First-principles data

[r2SCAN meta-GGA] beta-Si3N4, B-for-Si substitution neighboring the N vacancy, charge +2, Cs symmetry: mean distance from B to 3 N neighbours (for the defect's B) = 1.489 Å, net spin moment = 0 μB